Simulation summary

crystal  symmetry  system  functional  d_min(Sb–Sb) [Å]
ordered GaSb0.125As0.875  Fmm2, No. 42  close pair  DFT-PBE  4.164
Bi7Sb  C2/m, No. 12  close pair  DFT (r2SCAN)  2.921
ordered Sn1.5Si7.5Ge8Sb  Cm, No. 8  close pair  DFT-PBE  3.984
Sn2Pt2SbS7  Cm, No. 8  close pair  r2SCAN+D3(BJ)  2.872
Pt4S2SbSe5  Cm, No. 8  close pair  PBE+D3(BJ)  3.026
Si7Sb  Amm2, No. 38  middle pair  DFT (r2SCAN)  3.902